Calculated properties

When Si (Fd-3m) with Cd on 0.781% of the Si sites (3.9×10²⁰ cm⁻³) (periodic array of neutral dopants, at the undoped r2SCAN lattice, site symmetry -43m) is calculated with r2SCAN (remark: not checked against measurements), the average Cd nearest-neighbor distance is 2.515 Å, the displacement of the Cd atom from its ideal lattice site is 0.00 Å, the M_tot per dopant is 1.08 Bohr magnetons and the mean bond distance between the atom to be replaced and its first neighbours in the perfect host crystal is 2.357 Å.